First-principles data

Cu-doped stepped Mo(321) (one dopant atom on the Mo site 0.7 Å below the surface) by rev-vdW-DF2 (remark: this method missed its lab check on pure metals) → reaction energy ΔE for host + Cu(s) → Cu-substituted host + Mo(s) 0.23 eV, impurity segregation energy, E(this site) − E(same site type 4.0 Å deep) -0.84 eV
a Si vacancy near the interface of SiO2 on Si0.75Ge0.25(001) strained to Si, 4.8 Å into the Si0.75Ge0.25 from interface 2, at a site bonded to 1 Ge + 3 Si by HSE06 hybrid DFT (remark: one site in one model; a nearby site is lower; a lower state of another sort isn't counted; includes a wider rearrangement of the stack; this method missed its lab check) → -1/-2 trap level above the Si0.75Ge0.25 valence band edge 0.90 eV, distance below the Si0.75Ge0.25 CBM of the Fermi level at which charge states -1 and -2 have equal formation energy 0.01 eV, (-1/-2) charge transition level above the a-SiO2 VBM 5.31 eV, depth of the (-1/-2) defect level below the conduction band edge of amorphous SiO2 2.17 eV
gaseous TiEtCl2⁻, rearranged, anion of: dichloro(ethyl)titanium by ωB97M-V//ωB97X-D3(BJ) → ground-state 2S + 1 value 3
OH-terminated amorphous Al2O3 (7.2 OH nm⁻²), reaction O-H* + MoCl5 → O-MoCl4* + HCl at a full inhibitor layer of pivalic acid (bound by tBuCOOH + OH* → C5H9O2* + H2O; 3.6 per nm²), less one molecule per cell,, A = 1.11 nm², P = 10 Pa by transition-state theory on r2SCAN+rVV10 (remark: not checked against measurements; from a constrained structure, not a true saddle; one patch of a glass that a learned potential made; the slab has a lower form; the true top may be higher; with estimated vibrations) → log10(ν / s⁻¹) of the reaction out of the adsorbed state at 400 °C 10.3, log10 of the surface reaction rate constant relative to the adsorbed state, k in s⁻¹, T = 400 °C 2.8
SiZr2 (I4/mcm), 0.2 at.% Si-rich by r2SCAN + transition-state theory with r2SCAN vibrations (remark: this method missed its lab check on diffusion in compounds; a lower path may exist) → Arrhenius activation energy of the c-axis mass-transport diffusion coefficient of Si (not the tracer coefficient) at 300 °C 2.74 eV, log₁₀ of the c-axis Si diffusivity for net mass transport (not the tracer diffusivity) in cm²/s at 100 °C -39.6, log₁₀ of the c-axis Si diffusivity for net mass transport (not the tracer diffusivity) in cm²/s at 300 °C -26.7, log₁₀ of the c-axis Si diffusivity for net mass transport (not the tracer diffusivity) in cm²/s at 400 °C -23.1, D0,c(Si), net-transport diffusivity, not tracer 0.003 cm²/s, activation volume ΔV* of the net-transport diffusion coefficient of Si along c (not the tracer coefficient) 0.27 atomic volumes
amorphous InGaZnO4 of low density (4.75 g/cm³), O atom (bonded to 3 In; 3.25 Å from the defect) at interstitial H (charge -1; as a hydroxyl; nearest metals In at 2.7 Å, In at 2.8 Å, In at 2.8 Å, Ga at 2.8 Å and Ga at 2.9 Å) by r2SCAN meta-GGA (remark: such values missed their lab check; a learned potential made the glass; it may ionize in a larger cell; metals trap two of the electrons, and in HSE06 such forms are almost never as stable as charge +1; includes a lasting rearrangement of the glass) → ¹⁷O QCC (C_Q) 5.02 MHz, asymmetry parameter η of the electric field gradient tensor 0.17
a free-standing (111) film of 5 cation layers cut from polar orthorhombic (Pca21) Hf0.5Zr0.5O2, polar axis c, Hf and Zr in alternate planes, with 1 HF taken up on each face per 45 Å² cell by r2SCAN+rVV10 (remark: not checked against measurements) → average Bader charge on the cations of cation plane 1, counting from the surface with positive polarization charge 2.66 e, average Bader charge on the cations of cation plane 2, counting from the surface with positive polarization charge 2.67 e, average Bader charge on the cations of cation plane 3, counting from the surface with positive polarization charge 2.67 e, average Bader charge on the cations of cation plane 4, counting from the surface with positive polarization charge 2.67 e, average Bader charge on the cations of cation plane 5, counting from the surface with positive polarization charge 2.67 e
α-cristobalite SiO2(101) with 4.9 Q³ silanols/nm², C atom (in C6H16NSi; bonded to 3 H and Si; one of 2 alike) of the adsorbed product of the step O-H* + SiMe3(NEt2) → O-SiMe2(NEt2)* + CH4, adsorbed at a surface density of 0.61 × 10¹⁴ per cm² by r2SCAN ΔSCF on r2SCAN+rVV10 geometries (remark: its lab check passed, but had no case like this; the product may have lower forms) → C 1s binding energy (referenced to the vacuum level of the adsorbate-free surface, calibrated to one measured line) 289.94 eV
a layer of atomic O on the Ni/Si-terminated NiSi(111) surface, axes b < a < c, 10.4 O atoms/nm² by r2SCAN+rVV10 on rescaled rev-vdW-DF2 geometries (remark: the same calculation in rev-vdW-DF2 missed its lab check on pure metals; the layer reconstructs the surface, and other reconstructions may be lower) → mean adsorption energy per O atom (O taken from gaseous H2O minus H2, negative if exothermic) -1.37 eV
As-doped 2H-WSe2 (P63/mmc, 6.25% of Se sites substituted, 2.0×10²¹ cm⁻³), layered crystal in bulk form, neutral dopant superlattice, r2SCAN+rVV10 cell parameters of the undoped host, SOC excluded by TASK on r2SCAN+rVV10 geometries (remark: not checked against measurements) → energy of the conduction valley at 0.25 of the way from K to H relative to the band edge (undoped host) 0.096 eV, change on doping in the energy of the conduction valley at 0.25 of the way from K to H relative to the band edge -0.001 eV, depth of the valence valley at K below the valence band edge (undoped host) 0.222 eV, change on doping in the depth of the valence valley at K below the valence band edge 0.125 eV
pair of neutral V and As atoms in vacuum, minimum-energy electronic state among those found by scalar-relativistic r2SCAN → ε_HOMO(R = 0.6 Å) -4.77 eV, ε_HOMO(R = 0.7 Å) -4.83 eV, ε_HOMO(R = 0.8 Å) -4.68 eV, ε_HOMO(R = 0.9 Å) -3.12 eV, ε_HOMO(R = 1 Å) -3.69 eV, ε_HOMO(R = 1.1 Å) -3.32 eV
gas-phase dissociation Zr(NMe2)2(OH)⁻ → Zr(NMe2)(OH) + NMe2⁻ by ωB97M-V//ωB97X-D3(BJ) (remark: not checked against measurements; a ground state's spin is unsure; spin-contaminated) → energy change on dissociation at 0 K 3.59 eV
thiophene adsorbed on Ru(0001), with a quarter layer of O in hcp hollows (2×2), undissociated, 0.99 molecules/nm² by rev-vdW-DF2 (remark: partly dissociated, with a bond stretched by over 18%; a bond of the surface opens) → shortest S(adsorbate)-Ru(surface) bond length 2.34 Å
electron attachment to an isolated TaO2(OH) molecule with dissociation into neutral TaO2 and the OH⁻ anion by r2SCAN-D4//ωB97X-D3(BJ) (remark: not checked against measurements) → thermochemical threshold Eth(0 K) 3.24 eV
diamond cubic Si (Fd-3m), Sn on Si's site next to interstitial F, charge 0, spin 1/2, about Cs symmetry, nucleus: Si with 4 Si at 2.33 to 2.37 Å, 3.22 Å from the atom with the most spin, mean of 2 alike by DD-PBE0 on HSE06 geometries (remark: this charge is never the stable one; probably depends on the cell's size; the isotropic part lacks core polarization) → isotropic hyperfine constant a(²⁹Si) -26.0 MHz, ²⁹Si anisotropic HFCC A_aniso (A∥ = A_iso + 2A_aniso) 0.32 MHz
bare monoclinic HfO2(001) substrate, ordered monolayer of the sulfonic acid C8H18O3S (R-SO3H → RSO3* + H*, R = octyl, H* on a surface anion), 3.79 molecules per square nanometre, with 1 in the computational cell by rev-vdW-DF2 (remark: this kind of calculation missed its lab check) → monolayer height, measured from the uncoated surface's highest atom to the molecules' highest atom with H omitted 8.8 Å